Within r2SCAN+rVV10, Si0.25As0.05Se0.7 glass (remark: a learned potential made the glass) is found to have a harmonic heat capacity (500 K) of 0.363 J/(g K) and a harmonic heat capacity (600 K) of 0.367 J/(g K).